Task: estimate the PBE result for KNbO2S [P4mm].
Answer: C11 154.6 GPa, C12 71.54 GPa, C13 34.95 GPa, C33 55.56 GPa and C44 -0.71 GPa

Task: estimate the EAM (force field) result for TiMg [Pm-3m].
Answer: C11 92.00 GPa, C12 108.4 GPa and C44 70.60 GPa

Task: estimate the PBE result for Ta3Sn [Pm-3m] (remark: doubtful: the cell is unstable against strain in DFT).
Answer: C11 153.8 GPa, C12 193.3 GPa and C44 85.21 GPa

Q: What does PET-OMat-S (machine-learned potential) give for TlCuZrN2 [P-4m2]?
A: The C11 is 134.0 GPa, the C12 is 93.27 GPa, the C13 is 25.93 GPa, the C33 is 66.45 GPa and the C44 is -5.45 GPa.

Q: What does LDA give for Ta [Fm-3m] (remark: doubtful: the cell is unstable against strain in DFT)?
A: The C11 is 81.62 GPa, the C12 is 276.0 GPa and the C44 is 24.95 GPa.

Task: estimate the PET-OMat-S+D3(BJ) (machine-learned potential) result for BaCu2PCl [I4mm] (remark: doubtful: the cell is unstable against strain in DFT).
Answer: C11 92.92 GPa, C12 -10.42 GPa, C13 10.31 GPa, C33 39.39 GPa and C44 -7.74 GPa

Q: What does SevenNet-0 (machine-learned potential) give for LiPtGa2 [Fm-3m]?
A: The C11 is 95.51 GPa, the C12 is 100.1 GPa and the C44 is 40.48 GPa.

Task: estimate the PET-OMat-S (machine-learned potential) result for MgLa2P2Te [P-6m2] (remark: doubtful: the cell is unstable against strain in DFT).
Answer: C11 60.49 GPa, C12 33.81 GPa, C13 31.92 GPa, C33 85.82 GPa and C44 -7.76 GPa

Q: What does PBE give for Sc2AgSn [F-43m] (remark: doubtful: the cell is unstable against strain in DFT)?
A: The C11 is 22.26 GPa, the C12 is 84.35 GPa and the C44 is -56.66 GPa.

Q: What does PBEsol give for L12-ordered NiPd3?
A: The C11 is 278.8 GPa, the C12 is 188.3 GPa, the C44 is 108.8 GPa, the Poisson's ratio νH in the Hill approximation is 0.343, the speed of sound (longitudinal, polycrystalline) is 5.274 km s⁻¹ and the aggregate shear-wave velocity VS is 2.578 km s⁻¹.

Task: estimate the LDA result for Li2O [Pn-3m] (remark: doubtful: the cell is unstable against strain in DFT).
Answer: C11 51.02 GPa, C12 62.81 GPa and C44 33.00 GPa

Q: What does r²SCAN give for SrWO4 [I4_1/amd] (with the lattice vectors of CaWO4)?
A: The C11 is 223.2 GPa, the C12 is 81.15 GPa, the C13 is 74.08 GPa, the C33 is 227.4 GPa and the C44 is 13.72 GPa.

Q: What does EAM (force field) give for TaNiAl2 [I-4m2] (remark: doubtful: it relaxed to a cell whose proportions differ from the given one's by over 8%)?
A: The C11 is 112.3 GPa, the C12 is 144.8 GPa, the C13 is 128.5 GPa, the C33 is 157.6 GPa and the C44 is 64.25 GPa.

Task: estimate the PBE result for Ag2PtF6 [P-3m1] (remark: doubtful: the cell is unstable against strain in DFT).
Answer: C11 61.03 GPa, C12 34.48 GPa, C13 28.75 GPa, C33 42.02 GPa and C44 -26.98 GPa

Task: estimate the SevenNet-l3i5 (machine-learned potential) result for PdFe [Pm-3m] (remark: not the ground state).
Answer: C11 162.6 GPa, C12 232.2 GPa and C44 101.3 GPa

Task: estimate the SevenNet-0 (machine-learned potential) result for CoNiGeSi [P4mm].
Answer: C11 172.7 GPa, C12 177.8 GPa, C13 143.0 GPa, C33 378.3 GPa and C44 51.89 GPa

Q: What does PBEsol give for bcc Ti (remark: doubtful: the cell is unstable against strain in DFT)?
A: The C11 is 102.9 GPa, the C12 is 121.5 GPa and the C44 is 40.70 GPa.

Q: What does MACE-MPA-0 (machine-learned potential) give for RhNiCuAl [P4mm] (remark: doubtful: it relaxed to a cell whose proportions differ from the given one's by over 8%)?
A: The C11 is 123.5 GPa, the C12 is 175.3 GPa, the C13 is 153.9 GPa, the C33 is 243.9 GPa and the C44 is 81.44 GPa.

Q: What does PET-OMat-S (machine-learned potential) give for AuGaC2O6 [R-3]?
A: The C11 is 163.8 GPa, the C12 is 82.74 GPa, the C13 is 59.84 GPa, the C33 is 104.3 GPa and the C44 is -10.04 GPa.

Task: estimate the SevenNet-l3i5 (machine-learned potential) result for Co [Im-3m] (remark: doubtful: the cell is unstable against strain in DFT).
Answer: C11 132.8 GPa, C12 150.9 GPa and C44 147.5 GPa

Task: estimate the PET-OMat-S (machine-learned potential) result for LaPbGe [P-6m2].
Answer: C11 67.08 GPa, C12 84.15 GPa, C13 25.92 GPa, C33 76.76 GPa and C44 17.65 GPa

Q: What does PET-MAD-S 1.6 (machine-learned potential) give for Ag2CuBr3 [P-3m1] (remark: doubtful: the cell is unstable against strain in DFT)?
A: The C11 is 8.03 GPa, the C12 is 89.01 GPa, the C13 is 43.05 GPa, the C33 is 64.13 GPa and the C44 is 7.06 GPa.

Q: What does PET-OMAD-S (machine-learned potential) give for Cd2AgZn [Fm-3m]?
A: The C11 is 73.76 GPa, the C12 is 83.62 GPa and the C44 is 33.48 GPa.

Task: estimate the PBE result for LiAsO2 [R-3m] (on the lattice of LiSbO2).
Answer: C11 127.4 GPa, C12 23.99 GPa, C13 3.94 GPa, C33 82.19 GPa and C44 8.19 GPa